Calculated properties

HISS gives a gallium dangling bond back-bonded to three N atoms with an Cl atom added, near the interface of SiO2 on GaN(1-100) (0.6 Å into the GaN from interface 1) (remark: one site in one model; the site was built around H, so may be tight; a lower structure may be missing; not checked against measurements) an E_bind of Cl (isolated-atom reference, positive = stable against loss of the atom), same charge +1 with and without the atom of 0.22 eV, an E_bind of Cl (isolated-atom reference, positive = stable against loss of the atom), same charge 0 with and without the atom of 3.06 eV, an energy cost of removing the bound Cl as a free atom with EF at mid-gap of GaN of 1.81 eV and a binding energy relative to an isolated Cl atom with the Fermi level at the conduction band minimum of GaN (positive = bound) of 3.06 eV.
HISS predicts that a Ge dangling bond (backed by two Ge and one Si) with added Cl near the interface of SiO2 on relaxed Si0.25Ge0.75(001) (0.5 Å into the Si0.25Ge0.75 from interface 2) (remark: one site in one model; the site was built around H, so may be tight; a lower structure may be missing; not checked against measurements) has an E_bind of Cl (isolated-atom reference, positive = stable against loss of the atom), same charge 0 with and without the atom of 3.38 eV, a binding energy relative to an isolated Cl atom (positive if bound) with the Fermi level at the valence band maximum of Si0.25Ge0.75 of 3.38 eV, an energy cost of removing the bound Cl as a free atom with EF at mid-gap of Si0.25Ge0.75 of 3.38 eV and a binding energy relative to an isolated Cl atom with the Fermi level at the conduction band minimum of Si0.25Ge0.75 (positive = bound) of 2.90 eV.
r²SCAN gives V_O with added Cl near the a-ZrO2/a-Al2O3 interface (0.1 Å into the amorphous Al2O3 from interface 1) (remark: one site in one model; includes a wider rearrangement of the stack; a lower structure may be missing; not checked against measurements) an Eb(Cl) at EF = EV of a-ZrO2 (vs. free Cl atom, Eb > 0 means bound) of 0.50 eV and a detachment energy of chlorine as a free atom when the Fermi level lies at midgap of amorphous ZrO2 of 2.49 eV.